Relaxed structures from a DFT study of Tc on Zr's site in ZrO2 (P21/c)

They can include metastable forms and reference structures, such as a clean host or a free molecule. Learned potentials proposed many of the starting structures, and made any amorphous part.

A periodic cell (O96TcZr47, charge -5), relaxed in HSE06:
144
Lattice="-4.2917 -10.4497 -5.2508 4.2917 -10.4497 5.2508 -11.1685 5.2249 5.2802" pbc="T T T"
Zr -3.41 -10.242 -3.718
O -4.992 -9.111 -2.678
O -4.492 -6.577 -2.494
O -4.535 -11.774 -2.434
O -2.612 -14.783 -1.812
O -7.8 -9.572 -1.802
O -2.641 -9.553 -1.83
O -2.622 -4.349 -1.848
Zr -6.074 -10.666 -1.477
Zr -6.059 -5.47 -1.491
Zr -3.832 -13.288 -1.091
Zr -8.97 -8.06 -1.085
Zr -3.843 -8.06 -1.061
O -2.057 -17.404 -0.805
O -7.278 -12.18 -0.781
O -2.155 -12.149 -0.797
O -7.246 -7.001 -0.781
O -12.371 -6.948 -0.757
O -2.118 -6.939 -0.805
O -0.278 -9.106 -0.251
O -5.395 -14.41 -0.125
O -0.214 -14.392 -0.122
O -10.53 -9.192 -0.125
O -5.398 -9.198 -0.067
O -10.508 -3.972 -0.149
O -5.38 -3.952 -0.115
O -0.241 -3.986 -0.096
O -0.159 -19.549 0.036
O -10.053 -6.5 0.135
O -4.952 -11.734 0.162
O -4.938 -6.506 0.154
O -3.059 -13.964 0.801
O -3.046 -8.742 0.8
O -13.281 -3.579 0.808
O -3.053 -3.507 0.804
O -8.254 -3.361 0.809
O -8.26 -8.724 0.856
Zr -1.302 -18.093 1.096
Zr -6.523 -12.857 1.112
Zr -1.309 -12.839 1.072
Zr -1.286 -7.671 1.093
Zr -11.626 -7.611 1.136
Zr -11.654 -2.389 1.105
Zr -6.481 -2.371 1.096
Zr -1.331 -2.346 1.075
Zr -6.617 -7.574 1.269
Zr -4.233 -15.463 1.529
Zr 0.915 -15.398 1.483
Zr -9.392 -4.953 1.475
Zr -4.262 -5.015 1.54
Zr 0.917 -5.002 1.533
Zr -4.24 0.231 1.521
Zr -9.434 -10.255 1.58
Zr -4.253 -10.22 1.552
O -7.539 -5.783 1.58
O -2.543 -11.359 1.829
O -7.684 -11.328 1.835
O -2.509 -6.127 1.825
O -7.677 -0.853 1.823
O -2.532 -16.565 1.852
O -12.808 -6.129 1.881
O -2.543 -0.877 1.851
O -5.793 -14.327 2.493
O -0.656 -14.345 2.493
O -10.962 -9.091 2.497
O -5.791 -9.129 2.535
O -0.686 -9.112 2.484
O -10.96 -3.86 2.475
O -0.638 -3.874 2.51
O -5.799 -3.849 2.525
O -5.804 1.359 2.494
O -0.173 -11.822 2.713
O -0.172 -6.583 2.741
O -5.347 -17.02 2.76
O -10.522 -11.824 2.777
O -5.372 -11.792 2.772
O -10.446 -6.508 2.76
O -5.307 -6.531 2.778
O -10.516 -1.327 2.772
O -5.363 -1.33 2.758
O -7.723 -7.437 3.327
O -8.629 -14.774 3.417
O -3.469 -9.55 3.43
O 1.639 -9.648 3.416
O -8.646 -4.291 3.371
O -3.466 -4.332 3.429
O -8.629 0.915 3.438
O -3.488 -14.803 3.461
O -8.761 -9.74 3.551
Zr -6.941 -15.907 3.716
Zr -1.714 -10.639 3.664
Zr -7.051 -5.528 3.746
Zr -1.763 -5.476 3.712
Zr -6.944 -0.21 3.732
Zr -6.953 -10.682 3.776
Zr -12.026 -10.634 3.772
Zr -12.07 -5.441 3.759
Zr -12.079 -0.219 3.756
Zr -4.655 -13.25 4.147
Zr 0.542 -13.257 4.149
Zr 0.549 -8.144 4.093
Zr -9.876 -13.358 4.206
Zr -4.74 -8.064 4.181
Zr -9.531 -7.874 4.18
Zr -4.706 -2.868 4.166
Zr -9.855 -2.833 4.151
Zr -9.88 2.428 4.225
O -2.927 -12.162 4.43
O 2.24 -12.223 4.447
O -8.108 -12.233 4.464
O -2.972 -6.947 4.456
O -8.119 -1.706 4.463
O -6.187 -9.271 5.142
O -1.07 -9.176 5.118
O -6.267 -3.973 5.15
O -8.536 -6.207 5.263
O -10.915 -11.686 5.408
O -5.792 -11.743 5.398
O -0.618 -11.703 5.37
O -11.022 -6.502 5.359
O -5.846 -6.537 5.384
O -0.632 -6.481 5.373
O -10.93 -1.263 5.396
O -5.798 -1.279 5.402
O -10.8 3.825 5.595
O -9.091 -3.461 6.05
O -3.908 -8.712 6.062
O 1.242 -8.717 6.058
O -9.054 -8.621 6.101
O -3.935 -3.513 6.054
O -9.02 1.678 6.079
Zr -2.196 -7.598 6.336
Zr -7.369 -2.401 6.377
Zr -7.41 -7.388 6.641
Zr -5.13 -10.19 6.802
Zr -9.862 -5.229 6.792
Zr -5.197 -5.027 6.808
O -8.54 -11.322 7.072
O -3.362 -6.092 7.067
O -8.534 -0.883 7.111
O -6.681 -9.111 7.836
O -6.709 -3.874 7.787
O -5.95 -6.585 8.046
Tc -7.884 -5.655 8.421

A periodic cell (O96TcZr47, charge -3, net moment 2 μB), relaxed in HSE06:
144
Lattice="-4.2917 -10.4497 -5.2508 4.2917 -10.4497 5.2508 -11.1685 5.2249 5.2802" pbc="T T T"
Zr -3.404 -10.201 -3.746
O -4.969 -9.125 -2.698
O -4.51 -11.793 -2.482
O -4.494 -6.594 -2.504
O -2.621 -14.756 -1.835
O -7.78 -9.553 -1.811
O -2.61 -9.533 -1.847
O -2.631 -4.352 -1.812
Zr -6.061 -10.668 -1.505
Zr -6.064 -5.464 -1.536
Zr -3.817 -13.279 -1.096
Zr -8.975 -8.064 -1.08
Zr -3.816 -8.066 -1.09
O -2.099 -17.361 -0.771
O -7.255 -12.155 -0.772
O -2.121 -12.139 -0.774
O -7.254 -6.952 -0.781
O -2.11 -6.951 -0.781
O -12.399 -6.924 -0.761
O -5.376 -14.387 -0.12
O -0.238 -14.374 -0.123
O -10.531 -9.186 -0.102
O -5.391 -9.18 -0.095
O -0.219 -9.173 -0.125
O -10.507 -3.969 -0.11
O -5.401 -3.975 -0.113
O -0.267 -4 -0.087
O -0.132 -19.494 0.019
O -4.927 -11.71 0.145
O -4.924 -6.504 0.12
O -10.068 -6.507 0.157
O -3.047 -13.954 0.797
O -8.201 -8.735 0.815
O -3.063 -8.74 0.799
O -13.25 -3.59 0.788
O -8.2 -3.512 0.812
O -3.075 -3.54 0.833
Zr -1.302 -18.095 1.079
Zr -6.489 -12.835 1.116
Zr -1.326 -12.827 1.104
Zr -11.674 -7.609 1.117
Zr -6.491 -7.623 1.11
Zr -1.336 -7.623 1.105
Zr -11.641 -2.4 1.12
Zr -6.492 -2.394 1.119
Zr -1.367 -2.386 1.112
Zr -4.234 -15.451 1.536
Zr 0.917 -15.447 1.523
Zr -9.4 -5.01 1.544
Zr -4.253 -5.022 1.537
Zr 0.906 -4.999 1.521
Zr -4.239 0.228 1.532
Zr -9.411 -10.223 1.562
Zr -4.25 -10.227 1.552
Zr 0.96 -10.191 1.589
O -2.53 -16.555 1.843
O -2.555 -11.358 1.849
O -7.683 -6.124 1.84
O -2.537 -6.132 1.846
O -7.678 -0.907 1.843
O -7.689 -11.341 1.858
O -12.855 -6.141 1.882
O -2.561 -0.914 1.891
O -5.779 -14.311 2.514
O -0.664 -14.347 2.497
O -10.961 -9.082 2.53
O -5.817 -9.102 2.521
O -0.766 -9.11 2.485
O -10.957 -3.901 2.525
O -5.803 -3.885 2.505
O -0.667 -3.883 2.519
O -5.806 1.347 2.513
O -5.353 -6.579 2.731
O -0.202 -6.568 2.748
O -5.325 -17.024 2.782
O -5.363 -11.783 2.774
O -0.225 -11.81 2.758
O -10.508 -11.729 2.798
O -10.509 -6.555 2.78
O -10.504 -1.381 2.773
O -5.359 -1.342 2.772
O -8.575 -14.756 3.417
O -3.472 -14.781 3.44
O -3.498 -9.572 3.441
O -8.627 -9.54 3.441
O 1.561 -9.484 3.366
O -8.625 -4.329 3.429
O -3.484 -4.343 3.437
O -8.626 0.884 3.416
Zr -6.926 -15.904 3.738
Zr -1.765 -10.664 3.732
Zr -6.919 -5.463 3.743
Zr -1.762 -5.45 3.737
Zr -6.943 -0.213 3.743
Zr -12.07 -10.658 3.769
Zr -6.933 -10.679 3.76
Zr -12.069 -5.445 3.759
Zr -12.063 -0.231 3.755
Zr 0.501 -8.084 4.142
Zr -9.853 -13.328 4.169
Zr -4.672 -13.284 4.167
Zr 0.451 -13.308 4.172
Zr -4.685 -8.052 4.171
Zr -9.816 -8.038 4.195
Zr -9.819 -2.844 4.176
Zr -4.671 -2.832 4.159
Zr -9.905 2.425 4.161
O -2.952 -6.96 4.447
O -8.126 -12.153 4.494
O -2.967 -12.173 4.468
O -8.123 -6.936 4.469
O -8.109 -1.714 4.468
O 2.019 -12.15 4.589
O -6.215 -9.2 5.146
O -1.084 -9.185 5.139
O -6.229 -3.946 5.108
O -5.773 -6.477 5.303
O -10.931 -11.662 5.401
O -5.78 -11.735 5.395
O -0.665 -11.72 5.4
O -10.949 -6.493 5.405
O -0.654 -6.459 5.395
O -10.931 -1.283 5.401
O -5.778 -1.267 5.408
O -10.925 3.913 5.456
O -9.041 -3.494 6.049
O -3.872 -3.491 6.023
O -9.055 -8.763 6.071
O -3.898 -8.718 6.055
O 1.237 -8.721 6.074
O -9.06 1.691 6.067
Zr -7.313 -7.621 6.438
Zr -2.191 -7.599 6.361
Zr -7.333 -2.383 6.393
Zr -5.095 -10.223 6.798
Zr -5.099 -4.977 6.771
O -8.536 -6.119 7.028
O -3.291 -6.05 7.049
O -8.565 -11.385 7.127
O -8.55 -0.895 7.124
O -6.516 -3.756 7.696
O -6.673 -9.232 7.769
O -5.828 -6.638 7.808
Tc -7.596 -6.276 8.824

A periodic cell (O96TcZr47, charge -1, net moment 2 μB), relaxed in HSE06:
144
Lattice="-4.2917 -10.4497 -5.2508 4.2917 -10.4497 5.2508 -11.1685 5.2249 5.2802" pbc="T T T"
Zr -3.396 -10.263 -3.741
O -4.951 -9.108 -2.737
O -4.512 -11.774 -2.454
O -4.49 -6.569 -2.496
O -2.613 -14.772 -1.834
O -2.616 -9.557 -1.832
O -7.775 -9.542 -1.819
O -2.61 -4.326 -1.839
Zr -6.07 -10.67 -1.501
Zr -6.043 -5.435 -1.516
Zr -3.819 -13.285 -1.096
Zr -8.963 -8.053 -1.081
Zr -3.812 -8.069 -1.103
O -2.107 -17.385 -0.78
O -7.271 -12.156 -0.762
O -2.105 -12.167 -0.783
O -12.395 -6.946 -0.771
O -7.253 -6.929 -0.773
O -2.107 -6.941 -0.792
O -0.233 -19.694 -0.115
O -5.382 -14.399 -0.116
O -0.221 -14.414 -0.125
O -10.52 -9.181 -0.107
O -5.382 -9.175 -0.11
O -0.233 -9.179 -0.125
O -10.531 -3.96 -0.107
O -0.225 -3.976 -0.127
O -5.364 -3.938 -0.119
O -10.072 -6.495 0.148
O -4.923 -6.483 0.132
O -4.937 -11.719 0.154
O -3.047 -13.964 0.797
O -8.196 -8.735 0.813
O -3.058 -8.732 0.799
O -13.355 -3.534 0.812
O -8.198 -3.512 0.806
O -3.03 -3.493 0.78
Zr -1.335 -18.09 1.1
Zr -6.502 -12.847 1.121
Zr -1.338 -12.842 1.109
Zr -11.645 -7.623 1.121
Zr -6.486 -7.608 1.114
Zr -1.35 -7.604 1.103
Zr -11.661 -2.395 1.117
Zr -6.485 -2.388 1.109
Zr -1.314 -2.341 1.082
Zr -4.236 -15.456 1.539
Zr 0.906 -15.455 1.526
Zr -9.399 -10.229 1.549
Zr -4.251 -10.227 1.542
Zr 0.876 -10.206 1.526
Zr -9.4 -5.004 1.547
Zr -4.239 -4.978 1.518
Zr 0.908 -4.991 1.52
Zr -4.243 0.227 1.535
O -2.528 -16.575 1.847
O -2.543 -11.354 1.846
O -2.537 -6.106 1.833
O -7.69 -0.895 1.847
O -7.692 -11.349 1.862
O -12.816 -6.126 1.871
O -7.689 -6.124 1.856
O -2.543 -0.889 1.864
O -5.803 -14.333 2.517
O -0.647 -14.325 2.499
O -10.957 -9.111 2.526
O -5.813 -9.104 2.52
O -0.698 -9.099 2.492
O -10.962 -3.883 2.525
O -5.809 -3.879 2.51
O -0.645 -3.868 2.504
O -5.812 1.348 2.514
O -0.207 -11.778 2.75
O -5.354 -17.016 2.769
O -10.515 -11.801 2.778
O -5.365 -11.794 2.776
O -10.496 -6.571 2.783
O -5.355 -6.564 2.759
O -0.215 -6.561 2.754
O -10.514 -1.343 2.774
O -5.364 -1.34 2.767
O -8.633 -14.777 3.426
O -3.471 -14.772 3.429
O -8.633 -9.554 3.445
O -3.485 -9.555 3.43
O 1.611 -9.517 3.399
O -8.629 -4.324 3.434
O -3.476 -4.311 3.416
O -8.637 0.908 3.43
Zr -6.926 -15.902 3.743
Zr -1.77 -10.669 3.738
Zr -6.922 -5.451 3.745
Zr -1.771 -5.436 3.73
Zr -6.936 -0.209 3.74
Zr -12.076 -10.683 3.757
Zr -6.936 -10.688 3.759
Zr -12.079 -5.453 3.751
Zr -12.071 -0.223 3.756
Zr -9.869 -13.338 4.186
Zr -4.676 -13.287 4.169
Zr 0.549 -13.237 4.158
Zr -9.824 -8.059 4.182
Zr -4.68 -8.058 4.164
Zr 0.471 -8.057 4.154
Zr -9.832 -2.836 4.173
Zr -4.682 -2.834 4.172
Zr -9.865 2.433 4.186
O -8.136 -12.177 4.485
O -2.971 -12.16 4.475
O 2.226 -12.108 4.463
O -8.116 -6.939 4.492
O -2.967 -6.936 4.462
O -8.127 -1.708 4.478
O -1.103 -9.174 5.135
O -6.243 -3.96 5.141
O -6.244 -9.183 5.153
O -10.944 -11.739 5.408
O -5.797 -11.724 5.4
O -0.638 -11.708 5.386
O -10.945 -6.496 5.409
O -5.784 -6.501 5.384
O -0.644 -6.481 5.39
O -10.942 -1.277 5.406
O -5.796 -1.268 5.398
O -10.804 3.822 5.545
O -9.064 -8.73 6.077
O -3.913 -8.73 6.053
O 1.225 -8.721 6.056
O -9.067 -3.515 6.053
O -3.915 -3.514 6.057
O -9.024 1.672 6.057
Zr -7.339 -7.618 6.394
Zr -2.202 -7.611 6.362
Zr -7.363 -2.381 6.373
Zr -5.106 -10.222 6.806
Zr -5.127 -5.02 6.81
O -8.554 -11.353 7.111
O -8.55 -6.111 7.094
O -3.387 -6.115 7.096
O -8.561 -0.91 7.124
O -6.682 -9.11 7.781
O -6.704 -3.867 7.756
O -6.17 -6.567 7.999
Tc -7.845 -5.359 8.804

A periodic cell (O96TcZr47, net moment 3 μB), relaxed in HSE06:
144
Lattice="-4.2917 -10.4497 -5.2508 4.2917 -10.4497 5.2508 -11.1685 5.2249 5.2802" pbc="T T T"
Zr -3.391 -10.273 -3.74
O -4.946 -9.104 -2.757
O -4.49 -6.56 -2.493
O -4.51 -11.774 -2.448
O -2.611 -14.782 -1.831
O -2.617 -9.56 -1.832
O -7.769 -9.54 -1.827
O -2.597 -4.305 -1.85
Zr -6.069 -10.67 -1.502
Zr -6.045 -5.437 -1.511
Zr -3.815 -13.288 -1.092
Zr -8.96 -8.054 -1.083
Zr -3.808 -8.068 -1.108
O -2.107 -17.4 -0.788
O -7.27 -12.153 -0.76
O -2.101 -12.174 -0.786
O -12.401 -6.941 -0.765
O -7.253 -6.927 -0.771
O -2.108 -6.932 -0.791
O -0.239 -19.758 -0.17
O -5.379 -14.407 -0.112
O -0.215 -14.422 -0.125
O -10.516 -9.18 -0.108
O -5.375 -9.174 -0.117
O -0.241 -9.18 -0.129
O -10.536 -3.959 -0.106
O -0.222 -3.98 -0.124
O -5.35 -3.931 -0.129
O -10.072 -6.495 0.144
O -4.924 -6.478 0.137
O -4.934 -11.722 0.156
O -3.045 -13.966 0.799
O -8.19 -8.741 0.807
O -3.05 -8.73 0.796
O -13.377 -3.523 0.813
O -8.194 -3.518 0.8
O -3.016 -3.478 0.752
Zr -1.347 -18.084 1.106
Zr -6.496 -12.844 1.122
Zr -1.342 -12.845 1.106
Zr -11.637 -7.628 1.121
Zr -6.484 -7.607 1.117
Zr -1.351 -7.598 1.101
Zr -11.662 -2.395 1.118
Zr -6.485 -2.387 1.107
Zr -1.296 -2.346 1.1
Zr -4.239 -15.456 1.542
Zr 0.905 -15.459 1.525
Zr -9.392 -10.232 1.543
Zr -4.247 -10.225 1.538
Zr 0.85 -10.208 1.496
Zr -9.398 -5.004 1.545
Zr -4.232 -4.968 1.513
Zr 0.911 -4.997 1.522
Zr -4.24 0.222 1.536
O -2.528 -16.582 1.847
O -2.531 -11.347 1.844
O -2.535 -6.1 1.832
O -7.692 -11.357 1.865
O -12.814 -6.127 1.869
O -7.691 -6.129 1.862
O -7.69 -0.901 1.85
O -2.535 -0.893 1.855
O -5.807 -14.336 2.517
O -0.64 -14.318 2.505
O -10.956 -9.125 2.525
O -5.808 -9.105 2.519
O -0.658 -9.093 2.502
O -10.963 -3.884 2.523
O -5.806 -3.878 2.506
O -0.641 -3.863 2.505
O -5.81 1.346 2.512
O -0.196 -11.771 2.749
O -5.362 -17.014 2.763
O -10.517 -11.828 2.769
O -5.361 -11.794 2.775
O -10.496 -6.579 2.779
O -5.354 -6.559 2.77
O -0.217 -6.557 2.758
O -10.517 -1.341 2.774
O -5.359 -1.339 2.761
O -8.642 -14.773 3.417
O -3.47 -14.772 3.423
O -8.629 -9.554 3.44
O -3.475 -9.546 3.424
O 1.659 -9.541 3.408
O -8.628 -4.322 3.432
O -3.468 -4.297 3.403
O -8.631 0.905 3.43
Zr -6.927 -15.903 3.747
Zr -1.772 -10.671 3.739
Zr -12.081 -5.456 3.744
Zr -6.924 -5.45 3.745
Zr -1.775 -5.433 3.73
Zr -6.931 -0.209 3.74
Zr -12.074 -10.687 3.75
Zr -6.931 -10.688 3.756
Zr -12.07 -0.222 3.756
Zr 0.538 -13.242 4.142
Zr -9.86 -13.33 4.188
Zr -4.677 -13.288 4.169
Zr -9.823 -8.066 4.175
Zr -4.677 -8.059 4.163
Zr 0.461 -8.036 4.166
Zr -9.835 -2.835 4.168
Zr -4.681 -2.828 4.166
Zr -9.855 2.419 4.204
O 2.278 -12.061 4.424
O -8.137 -12.177 4.486
O -2.969 -12.157 4.475
O -8.121 -6.932 4.503
O -2.97 -6.925 4.47
O -8.129 -1.71 4.482
O -1.097 -9.173 5.131
O -6.24 -3.96 5.146
O -6.247 -9.179 5.153
O -10.952 -11.755 5.406
O -5.799 -11.724 5.4
O -0.627 -11.709 5.378
O -10.945 -6.495 5.404
O -5.788 -6.507 5.415
O -0.633 -6.496 5.386
O -10.942 -1.281 5.407
O -5.797 -1.269 5.393
O -10.795 3.803 5.565
O -3.907 -8.739 6.047
O 1.228 -8.727 6.045
O -9.061 -8.73 6.073
O -9.075 -3.523 6.056
O -3.913 -3.523 6.053
O -9.018 1.665 6.058
Zr -7.344 -7.635 6.386
Zr -2.203 -7.618 6.364
Zr -7.371 -2.383 6.361
Zr -5.102 -10.225 6.805
Zr -5.11 -5.014 6.8
O -8.554 -11.349 7.111
O -8.571 -6.109 7.116
O -3.412 -6.135 7.108
O -8.561 -0.917 7.122
O -6.665 -9.094 7.78
O -6.749 -3.914 7.771
O -6.266 -6.526 8.071
Tc -7.873 -5.351 8.79

A periodic cell (O96TcZr47, charge +1, net moment 2 μB), relaxed in HSE06:
144
Lattice="-4.2917 -10.4497 -5.2508 4.2917 -10.4497 5.2508 -11.1685 5.2249 5.2802" pbc="T T T"
Zr -3.392 -10.221 -3.73
O -4.945 -9.098 -2.756
O -4.482 -11.789 -2.537
O -4.493 -6.557 -2.489
O -2.614 -14.779 -1.834
O -7.762 -9.545 -1.826
O -2.618 -9.542 -1.843
O -2.603 -4.302 -1.843
Zr -6.061 -10.67 -1.522
Zr -6.061 -5.444 -1.509
Zr -3.811 -13.285 -1.102
Zr -8.966 -8.059 -1.084
Zr -3.81 -8.053 -1.091
O -2.108 -17.39 -0.789
O -7.258 -12.157 -0.773
O -2.096 -12.165 -0.791
O -12.419 -6.934 -0.764
O -7.263 -6.927 -0.767
O -2.101 -6.928 -0.777
O -0.281 -19.702 -0.168
O -5.373 -14.412 -0.117
O -0.215 -14.412 -0.126
O -10.535 -9.178 -0.104
O -5.368 -9.178 -0.118
O -0.226 -9.18 -0.12
O -10.539 -3.953 -0.107
O -5.36 -3.947 -0.122
O -0.225 -3.939 -0.132
O -4.919 -11.721 0.119
O -10.084 -6.494 0.145
O -4.928 -6.49 0.144
O -3.043 -13.962 0.788
O -8.197 -8.745 0.8
O -3.028 -8.74 0.796
O -13.396 -3.499 0.81
O -8.193 -3.528 0.793
O -3.029 -3.482 0.768
Zr -1.352 -18.063 1.11
Zr -6.488 -12.838 1.111
Zr -1.342 -12.84 1.103
Zr -11.646 -7.612 1.126
Zr -6.492 -7.613 1.12
Zr -1.327 -7.613 1.106
Zr -11.655 -2.388 1.117
Zr -6.491 -2.395 1.115
Zr -1.34 -2.374 1.092
Zr -4.243 -15.451 1.533
Zr 0.905 -15.458 1.526
Zr -9.396 -10.227 1.539
Zr -4.24 -10.224 1.532
Zr 0.914 -10.245 1.532
Zr -9.399 -5.001 1.546
Zr -4.235 -4.992 1.533
Zr 0.904 -4.999 1.529
Zr -4.249 0.218 1.539
O -2.533 -16.576 1.847
O -2.523 -11.344 1.847
O -2.531 -6.118 1.839
O -2.54 -0.902 1.848
O -7.691 -11.354 1.857
O -12.856 -6.118 1.853
O -7.704 -6.144 1.88
O -7.693 -0.915 1.865
O -5.809 -14.335 2.511
O -0.649 -14.322 2.508
O -10.965 -9.119 2.523
O -5.801 -9.106 2.516
O -0.559 -9.112 2.528
O -10.969 -3.883 2.521
O -5.808 -3.883 2.516
O -0.655 -3.871 2.5
O -5.809 1.339 2.518
O -5.363 -17.016 2.759
O -10.52 -11.831 2.766
O -5.354 -11.792 2.759
O -0.192 -11.785 2.76
O -10.525 -6.572 2.778
O -5.359 -6.56 2.776
O -0.206 -6.569 2.758
O -10.517 -1.344 2.775
O -5.356 -1.343 2.766
O -8.631 -14.765 3.422
O -3.472 -14.767 3.415
O -8.627 -9.538 3.434
O -3.459 -9.535 3.415
O -8.63 -4.314 3.431
O -3.469 -4.312 3.411
O -8.628 0.894 3.439
O 1.814 -9.61 3.474
Zr -6.923 -15.899 3.743
Zr -12.073 -10.675 3.747
Zr -6.929 -10.681 3.743
Zr -1.772 -10.677 3.745
Zr -1.768 -5.447 3.731
Zr -12.083 -5.44 3.75
Zr -6.926 -5.445 3.752
Zr -12.077 -0.221 3.756
Zr -6.92 -0.229 3.752
Zr 0.482 -13.272 4.138
Zr -9.85 -13.308 4.172
Zr -4.678 -13.289 4.162
Zr -9.83 -8.06 4.178
Zr -4.671 -8.06 4.165
Zr 0.492 -8.051 4.179
Zr -9.834 -2.837 4.174
Zr -4.673 -2.832 4.168
Zr -9.82 2.381 4.173
O 2.224 -12.081 4.44
O -8.136 -12.166 4.483
O -2.971 -12.155 4.48
O -8.148 -6.896 4.541
O -2.968 -6.927 4.482
O -8.128 -1.718 4.502
O -6.246 -9.177 5.146
O -1.085 -9.183 5.134
O -6.241 -3.956 5.161
O -10.994 4.021 5.289
O -10.953 -11.742 5.405
O -5.798 -11.722 5.394
O -0.634 -11.722 5.385
O -10.93 -6.489 5.422
O -5.79 -6.506 5.42
O -0.618 -6.513 5.377
O -10.941 -1.265 5.408
O -5.793 -1.272 5.396
O -3.902 -8.752 6.05
O -9.061 -8.729 6.073
O 1.233 -8.728 6.05
O -9.062 -3.539 6.081
O -3.906 -3.518 6.054
O -9.084 1.736 6.068
Zr -7.345 -7.641 6.376
Zr -2.199 -7.621 6.365
Zr -7.367 -2.399 6.377
Zr -5.098 -10.239 6.794
Zr -5.103 -5 6.799
O -8.554 -11.346 7.118
O -3.42 -6.146 7.116
O -8.555 -0.9 7.113
O -8.516 -6.128 7.243
O -6.65 -9.095 7.773
O -6.73 -3.953 7.818
O -6.275 -6.528 8.069
Tc -7.774 -5.462 8.974

A periodic cell (O96TcZr47, charge +2, net moment 1 μB), relaxed in HSE06:
144
Lattice="-4.2917 -10.4497 -5.2508 4.2917 -10.4497 5.2508 -11.1685 5.2249 5.2802" pbc="T T T"
Tc -3.348 -10.149 -3.736
O -4.826 -9.193 -2.857
O -4.486 -11.764 -2.485
O -4.524 -6.609 -2.502
O -2.677 -9.589 -1.959
O -7.73 -9.51 -1.853
O -2.612 -14.767 -1.837
O -2.602 -4.329 -1.84
Zr -6.073 -10.702 -1.503
Zr -6.062 -5.437 -1.519
Zr -3.813 -13.275 -1.09
Zr -8.953 -8.048 -1.096
Zr -3.819 -8.024 -1.079
O -2.087 -17.399 -0.793
O -7.272 -12.151 -0.754
O -2.106 -12.138 -0.797
O -2.104 -6.951 -0.792
O -12.406 -6.93 -0.752
O -7.261 -6.916 -0.768
O -5.369 -9.169 -0.163
O -0.158 -19.655 -0.07
O -5.379 -14.404 -0.109
O -0.224 -14.407 -0.129
O -0.242 -9.192 -0.14
O -10.549 -9.148 -0.097
O -5.358 -3.953 -0.118
O -10.55 -3.94 -0.095
O -0.202 -3.912 -0.121
O -4.935 -11.725 0.147
O -10.08 -6.486 0.14
O -4.914 -6.502 0.131
O -3.016 -8.782 0.74
O -3.038 -13.958 0.787
O -8.19 -8.755 0.786
O -8.203 -3.518 0.802
O -3.026 -3.504 0.803
O -13.453 -3.625 0.878
Zr -1.359 -18.046 1.077
Zr -6.495 -12.849 1.127
Zr -1.334 -12.846 1.111
Zr -11.637 -7.657 1.079
Zr -6.496 -7.614 1.114
Zr -1.338 -7.613 1.108
Zr -6.485 -2.387 1.115
Zr -1.323 -2.367 1.146
Zr -11.575 -2.359 1.152
Zr 0.915 -15.458 1.521
Zr -4.246 -15.448 1.527
Zr -9.387 -10.227 1.541
Zr -4.238 -10.235 1.531
Zr 0.912 -10.235 1.528
Zr -9.397 -4.999 1.534
Zr -4.238 -4.993 1.54
Zr 0.902 -5 1.532
Zr -4.243 0.226 1.535
O -2.537 -16.57 1.836
O -13.073 -6.066 1.807
O -2.545 -6.142 1.848
O -7.708 -11.378 1.887
O -2.532 -11.362 1.853
O -7.719 -6.149 1.867
O -7.687 -0.901 1.862
O -2.55 -0.916 1.869
O -5.81 -14.336 2.522
O -0.637 -14.341 2.505
O -10.952 -9.113 2.518
O -5.809 -9.119 2.497
O -0.643 -9.105 2.503
O -11 -3.884 2.517
O -5.817 -3.886 2.516
O -0.652 -3.869 2.516
O -5.799 1.341 2.522
O -10.652 -6.564 2.735
O -5.356 -17.011 2.758
O -10.513 -11.794 2.763
O -5.363 -11.794 2.777
O -0.188 -11.796 2.761
O -5.372 -6.567 2.766
O -0.202 -6.56 2.752
O -10.504 -1.344 2.766
O -5.354 -1.342 2.765
O -3.469 -14.764 3.416
O -8.632 -9.554 3.436
O -3.464 -9.532 3.404
O 1.692 -9.547 3.413
O -8.661 -4.339 3.432
O -3.474 -4.315 3.42
O -8.621 0.918 3.428
O -8.639 -14.759 3.459
Zr -6.918 -15.886 3.74
Zr -12.081 -10.657 3.743
Zr -6.931 -10.678 3.748
Zr -1.765 -10.675 3.735
Zr -6.933 -5.452 3.749
Zr -1.772 -5.446 3.74
Zr -6.913 -0.225 3.738
Zr -12.078 -5.438 3.777
Zr -12.068 -0.211 3.757
Zr -9.847 -13.251 4.12
Zr 0.47 -8.06 4.148
Zr -4.664 -13.286 4.161
Zr 0.503 -13.282 4.169
Zr -9.837 -8.065 4.174
Zr -4.672 -8.059 4.156
Zr -9.826 -2.837 4.177
Zr -4.684 -2.842 4.167
Zr -9.799 2.378 4.169
O -8.138 -12.197 4.542
O -2.97 -12.152 4.486
O 2.267 -12.17 4.49
O -8.146 -6.934 4.491
O -2.974 -6.922 4.487
O -8.129 -1.71 4.479
O -6.234 -9.18 5.134
O -1.08 -9.177 5.136
O -6.252 -3.952 5.148
O -10.931 -11.732 5.396
O -5.793 -11.716 5.409
O -0.622 -11.722 5.384
O -10.939 -6.497 5.397
O -5.807 -6.494 5.411
O -0.628 -6.498 5.38
O -10.957 -1.257 5.399
O -5.798 -1.253 5.387
O -10.849 4.098 5.549
O 1.268 -8.752 6.026
O -3.899 -8.736 6.046
O -9.058 -8.761 6.052
O -9.077 -3.508 6.061
O -3.917 -3.522 6.059
O -9.048 1.713 6.067
Zr -7.359 -7.62 6.378
Zr -2.196 -7.608 6.365
Zr -7.366 -2.384 6.36
Zr -5.087 -10.21 6.786
Zr -5.108 -5.004 6.803
O -8.571 -11.41 7.137
O -8.549 -6.13 7.126
O -3.41 -6.128 7.122
O -8.555 -0.892 7.11
O -6.668 -9.12 7.769
O -6.683 -3.872 7.787
O -6.23 -6.571 8.072
Zr -7.788 -5.434 9.004
